Calculated properties

According to DFT (PBEsol), Al3Ni2 [Immm] (+1% biaxial strain in the (100) plane) has a lowest optical phonon at the zone centre (negative if imaginary) of 85.18 cm⁻¹.
At the Hartree-Fock level, the rubidium calcium tin oxide Rb2CaSnO4 [P2/m] shows a calculated band gap of 11.70 eV.
According to DFT (PBEsol), CuGePS [R3m] has a density of states within about 0.2 eV of the Fermi level of 0.084 states/eV per atom, a shear modulus (Hill average) of 40.97 GPa, a Young's modulus (Hill average) of 106.5 GPa, an elastic constant C11 of 142.7 GPa, an elastic constant C12 of 66.88 GPa and an elastic constant C13 of 49.78 GPa.
At the DFT (PBEsol) level, MgAgSn [F-43m] shows an elastic constant C44 of 29.45 GPa, a Drude plasma energy (mean over directions) of 6.679 eV, a resistivity times mean free path, ρλ (mean over directions) of 11.83 10⁻¹⁶ Ω m², a Poisson's ratio (Hill average) of 0.331, a longitudinal speed of sound in a polycrystal of 3.943 km/s and a transverse speed of sound in a polycrystal of 1.981 km/s.